Simulation summary

| crystal | space group | case | functional | ΔE_S* (functional used in this run) [eV] |
|---|---|---|---|---|
| (010) Tl2Cu2ZrTe4 surface | C222 | slab: large | r2SCAN+rVV10 | -0.08 |